Cs2Rb2TeSSe4 (Cm) / r2SCAN / ΔE_f: -0.97 eV atom⁻¹